Calculated properties

Ga(NEt2)3 adsorbed on bare Cu(111), coverage 0.67 per nm², intact by r2SCAN+rVV10 => shortest bond from adsorbate Ga to surface Cu 2.49 Å, shortest bond from adsorbate N to surface Cu 2.12 Å, largest change in Ga-N bond length on adsorption 0.168 Å, largest change in C-N bond length on adsorption 0.031 Å, largest change in C-H bond length on adsorption -0.013 Å